Calculated properties

- SnTe in R-3m, sheet, 3 layers: r2SCAN meta-GGA electron affinity 4.1 eV; vs expt.: SnTe (Fm-3m): electron affinity = 4.2 eV (8e+20 carriers per cm³, from Al-Al2O3-SnTe junction, tunnelling)